Simulation summary

clean Ru(0001) surface, reaction BuCCH → C6H9* + H* (by C-H scission; BuCCH = 1-hexyne), cell footprint 1.01 nm², gas pressure set to 10 Pa by transition-state theory on optB88-vdW//r2SCAN+rVV10 (remark: r2SCAN+rVV10 missed its lab check on sticking probabilities; assumes that the H is carried off) → log10 of the site-normalised net rate (s⁻¹) at 150 °C, parallel reactions not considered 4.4, log10 of the site-normalised net rate (s⁻¹) at 250 °C, parallel reactions not considered 4.4, log10 of the site-normalised net rate (s⁻¹) at 350 °C, parallel reactions not considered 4.4, log10 of the site-normalised net rate (s⁻¹) at 450 °C, parallel reactions not considered 4.3
a-SiO₂ with a surface OH coverage of 4.1 per nm², reaction O-[C3H9Si]* + ZrCl4 → O-ZrCl3* + [C3H9Si]Cl at a full inhibitor layer of (dimethylamino)trimethylsilane (bound by SiMe3(NMe2) + H* → SiC3H9* + C2H7N; 2.8 per nm²), cell footprint 1.45 nm², gas pressure set to 10 Pa by transition-state theory on ωB97M-V//r2SCAN+rVV10 (remark: not checked against measurements; one patch of a glass that a learned potential made; the slab has a lower form; with estimated vibrations) → log10 of the site-normalised net rate (s⁻¹) at 150 °C, parallel reactions not considered -12.4, log10 of the site-normalised net rate (s⁻¹) at 250 °C, parallel reactions not considered -10.3, log10 of the site-normalised net rate (s⁻¹) at 350 °C, parallel reactions not considered -8.8
clean W(110) surface, reaction [C2H5S]* + Hf(NMe2)4 → NMe2* + [C2H5S]Hf(NMe2)3 (Hf(NMe2)4 = tetrakis(dimethylamido)hafnium) at a full inhibitor layer of diethyl sulfide (bound by Et2S → C2H5S* + C2H5*; 2.7 per nm²), less one molecule per cell,, cell footprint 1.48 nm², gas pressure set to 10 Pa by transition-state theory on r2SCAN+rVV10 (remark: not checked against measurements; from a constrained structure, not a true saddle; the products lie above the transition state; with estimated vibrations) → log10 of the site-normalised net rate (s⁻¹) at 150 °C, parallel reactions not considered -10.8, log10 of the site-normalised net rate (s⁻¹) at 250 °C, parallel reactions not considered -10.1, log10 of the site-normalised net rate (s⁻¹) at 350 °C, parallel reactions not considered -9.5
a-HfO₂ with a surface OH coverage of 6.7 per nm², reaction [C2H5O]* + HfCp(NMe2)3 → NMe2* + [C2H5O]Hf(C5H5)(NMe2)2 (HfCp(NMe2)3 = (cyclopentadienyl)tris(dimethylamido)hafnium) at a full inhibitor layer of ethanol (bound by EtOH + OH* → C2H5O* + H2O; 5.9 per nm²), cell footprint 1.19 nm², gas pressure set to 10 Pa by transition-state theory on r2SCAN+rVV10 (remark: not checked against measurements; a higher saddle may lie on the way; from a constrained structure, not a true saddle; in the adsorbed product the ligand only bridges to the surface; one patch of a glass that a learned potential made; the constraint may raise the top; with estimated vibrations) → log10 of the site-normalised net rate (s⁻¹) at 150 °C, parallel reactions not considered -36.8, log10 of the site-normalised net rate (s⁻¹) at 250 °C, parallel reactions not considered -31.2, log10 of the site-normalised net rate (s⁻¹) at 350 °C, parallel reactions not considered -27.3
non-crystalline Si₃N₄ with 4.3 surface NH₂ and 4.3 surface NH per square nanometer, reaction [C4H10N]H* + RuO4 → [C4H10N]ORuO2(OH)* at a full inhibitor layer of butylamine (bound by BuNH2 → C4H11N*; 1.7 per nm²), cell footprint 1.16 nm², gas pressure set to 10 Pa by transition-state theory on optB88-vdW//r2SCAN+rVV10 (remark: not checked against measurements; its edge-sharing tetrahedra may be unusually reactive; its electronic state is in doubt; one patch of a glass that a learned potential made; the adsorbed precursor is ionized, so this holds only at about one per cell; the slab has a lower form; with estimated vibrations) → log10 of the site-normalised net rate (s⁻¹) at 150 °C, parallel reactions not considered 0.6, log10 of the site-normalised net rate (s⁻¹) at 250 °C, parallel reactions not considered 2.6, log10 of the site-normalised net rate (s⁻¹) at 350 °C, parallel reactions not considered 2.6
AlN(0001) with θ(NH₂) = 0.75 and θ(NH₃) = 0.25 per top-layer Al atom, reaction N-H* + MoOF4 → N-MoOF3* + HF, cell footprint 1.00 nm², gas pressure set to 10 Pa by transition-state theory on HSE06-D3(BJ)//r2SCAN+rVV10 (remark: r2SCAN+rVV10 missed its lab check on sticking probabilities; an unconfirmed saddle; includes a surface proton's move; other bonds change too; the polar slab has an unscreened field; the saddle may be that of another motion; with estimated vibrations) → log10 of the site-normalised net rate (s⁻¹) at 150 °C, parallel reactions not considered 4.2, log10 of the site-normalised net rate (s⁻¹) at 250 °C, parallel reactions not considered 3.8, log10 of the site-normalised net rate (s⁻¹) at 350 °C, parallel reactions not considered 3.3, log10 of the site-normalised net rate (s⁻¹) at 450 °C, parallel reactions not considered 2.9
a-Al₂O₃ with a surface OH coverage of 7.2 per nm², reaction Mo(MeCp)(CO)2(NO) → Mo(MeCp)(CO)(NO)* + CO (Mo(MeCp)(CO)2(NO) = dicarbonyl(methylcyclopentadienyl)(nitrosyl)molybdenum) at a full inhibitor layer of acetylacetone (enol) (bound by Hacac + OH* → C5H7O2* + H2O; 3.6 per nm²), cell footprint 1.11 nm², gas pressure set to 10 Pa by transition-state theory on r2SCAN+rVV10 (remark: not checked against measurements; a surface atom is drawn up, over an unknown barrier; an unconfirmed saddle; one patch of a glass that a learned potential made; the slab has a lower form; with estimated vibrations) → log10 of the site-normalised net rate (s⁻¹) at 150 °C, parallel reactions not considered -26.1, log10 of the site-normalised net rate (s⁻¹) at 250 °C, parallel reactions not considered -21.6, log10 of the site-normalised net rate (s⁻¹) at 350 °C, parallel reactions not considered -18.5
bare TiN(100), reaction Ru(EtCp)2 → C14H17Ru* + H* (by C-H scission, on the surface's metal atoms; Ru(EtCp)2 = bis(ethylcyclopentadienyl)ruthenium) at a full inhibitor layer of hexamethyldisilazane (bound by SiMe3(NHSiMe3) → Si2C6H18N* + ½ H2; 1.7 per nm²), 1.78 nm² cell, gas at 10 Pa by transition-state theory on r2SCAN+rVV10 (remark: not checked against measurements; assumes that the H is carried off; its electronic state is in doubt; with estimated vibrations) → log10 of the site-normalised net rate (s⁻¹) at 150 °C, parallel reactions not considered -15.6, log10 of the site-normalised net rate (s⁻¹) at 250 °C, parallel reactions not considered -12.8, log10 of the site-normalised net rate (s⁻¹) at 350 °C, parallel reactions not considered -10.8
bare Cu(111), reaction [C5H7O2]* + Hf(OtBu)4 → OtBu* + [C5H7O2]Hf(OtBu)3* (Hf(OtBu)4 = tetrakis(tert-butoxo)hafnium) at a full inhibitor layer of acetylacetone (enol) (bound by Hacac → C5H7O2* + ½ H2; 2.7 per nm²), 1.48 nm² cell, gas at 10 Pa by transition-state theory on r2SCAN+rVV10 (remark: not checked against measurements; a product has no bond to the surface, and might desorb; from a constrained structure, not a true saddle; with estimated vibrations) → log10 of the site-normalised net rate (s⁻¹) at 150 °C, parallel reactions not considered -12.8, log10 of the site-normalised net rate (s⁻¹) at 250 °C, parallel reactions not considered -11.2, log10 of the site-normalised net rate (s⁻¹) at 350 °C, parallel reactions not considered -10.1
a-TiO₂ with a surface OH coverage of 4.1 per nm², reaction [C5H7O2]* + Hf(NMe2)4 → NMe2* + [C5H7O2]Hf(NMe2)3* (Hf(NMe2)4 = tetrakis(dimethylamido)hafnium) at a full inhibitor layer of acetylacetone (enol) (bound by Hacac + OH* → C5H7O2* + H2O; 2.0 per nm²), less one molecule per cell,, cell footprint 1.46 nm², gas pressure set to 10 Pa by transition-state theory on rev-vdW-DF2//r2SCAN+rVV10 (remark: not checked against measurements; from a constrained structure, not a true saddle; one patch of a glass that a learned potential made; the product can fall back, so it assumes a further step that takes 1 s; with estimated vibrations) → log10 of the site-normalised net rate (s⁻¹) at 150 °C, parallel reactions not considered -9.2, log10 of the site-normalised net rate (s⁻¹) at 250 °C, parallel reactions not considered -11.2, log10 of the site-normalised net rate (s⁻¹) at 350 °C, parallel reactions not considered -12.7
Ge(100) (2×1) reconstructed surface with every dimer atom capped by one H, reaction Ge-H* + BCl3 → Ge-BCl2* + HCl, cell footprint 1.28 nm², gas pressure set to 10 Pa by transition-state theory on ωB97M-V//r2SCAN+rVV10 (remark: r2SCAN+rVV10 missed its lab check on sticking probabilities; with estimated vibrations) → log10 of the site-normalised net rate (s⁻¹) at 150 °C, parallel reactions not considered -15.7, log10 of the site-normalised net rate (s⁻¹) at 250 °C, parallel reactions not considered -12.6, log10 of the site-normalised net rate (s⁻¹) at 350 °C, parallel reactions not considered -10.5, log10 of the site-normalised net rate (s⁻¹) at 450 °C, parallel reactions not considered -9.0
bare Mo(110), reaction InCp → In* + C5H5* (InCp = (cyclopentadienyl)indium), 1.12 nm² cell, gas at 10 Pa by transition-state theory on optB88-vdW//r2SCAN+rVV10 (remark: r2SCAN+rVV10 missed its lab check on sticking probabilities; a higher saddle may lie on the way; the adsorbed molecule has a nearly broken bond) → log10 of the site-normalised net rate (s⁻¹) at 150 °C, parallel reactions not considered 4.3, log10 of the site-normalised net rate (s⁻¹) at 250 °C, parallel reactions not considered 4.2, log10 of the site-normalised net rate (s⁻¹) at 350 °C, parallel reactions not considered 4.2, log10 of the site-normalised net rate (s⁻¹) at 450 °C, parallel reactions not considered 4.2